crystal; system; method; remark; H binding energy (positive if bound) relative to interstitial H 5.7 Å into amorphous Si3N4, Fermi level at the VBM of Al0.25Ga0.75N [eV]; binding energy of H referenced to interstitial H (5.7 Å into the amorphous Si3N4), Fermi energy at mid-gap of Al0.25Ga0.75N, positive = bound [eV]
V_N–H complex near the Si3N4/polar Al0.25Ga0.75N interface; 1.2 Å into the a-Si3N4 layer from interface 1 with the (0001) metal face of Al0.25Ga0.75N; r2SCAN; "one site in one model; the passivant doesn't stay bonded at the defect; its depth differs with its charge; not checked against measurements"; -0.63; 0.16